According to MS2, otavite (CCdO₃) in No. 167 (+4.5% (0001) biaxial strain) has a calculated smallest direct gap of 3.623 eV.